Calculated properties

Formula, Space group, Case, Functional, Remark, Result
Ca5Y2O8, Immm, "ion: Cu, by: interstitial, directions: 1", "r²SCAN (on a learned potential's structures, which DFT didn't relax again where its forces were small, with any size correction from that potential's own relaxations)", -, migration energy Em of Cu_i along the easiest route 4.15 eV
MnIn4As5 (120) surface, I-4, slab: large, "learned potential, on a structure that it relaxed and DFT didn't", -, "machine-learning force field (MLFF) adsorption energy ΔE_ads of H at a geometry relaxed only with the MLFF -0.75 eV; CO adsorption energy from a machine learning potential (structure relaxed with that potential, not DFT) -0.53 eV; MLIP-predicted ΔE_H* − ΔE_CO* on a structure relaxed with the MLIP only -0.22 eV"
Mg4Zn3O7, Cmmm, -, r2SCAN meta-GGA, -, E_f -2.36 eV atom⁻¹
Mn2Co5Ir13, Cm, -, r2SCAN meta-GGA, -, ρ 17.91 g/cm^3; energy relative to competing phases 61 meV atom⁻¹; atomization energy per atom 6.19 eV atom⁻¹; Fermi-level density of states 0.91 per eV per atom
MoIrSi, Pnma, -, r2SCAN meta-GGA, -, average volume per atom 14.2 A^3/atom
Nb3SeS4, P3m1, -, r²SCAN+rVV10, -, ρ 5.30 g/cm^3; energy relative to competing phases 89 meV atom⁻¹; atomization energy per atom 5.59 eV atom⁻¹; Fermi-level density of states 0.44 per eV per atom
Pt3Si, Pnma, -, r2SCAN meta-GGA, -, B0 221 GPa
GaCH3Te, P3m1, -, r²SCAN+rVV10, -, total magnetic moment per atom 0.00 Bohr magnetons per atom
In2SiSe3, P-1, -, r²SCAN+rVV10, -, calculated smallest valence-to-conduction band separation at the same k-point 0.76 eV
Sr5ZrNb3Te6, I4/mmm, -, GGA-PBEsol, -, shear modulus μ 24 GPa; Young's modulus (Y) 61 GPa
Ba3Sc2O5I2, I4/mmm, -, HSE06 hybrid DFT, -, calculated smallest valence-to-conduction band separation at the same k-point 4.99 eV
Cd30SnSe24S8 (110) surface, P-43m, -, r²SCAN+rVV10, may be polar, surface energy σ 0.53 J/m^2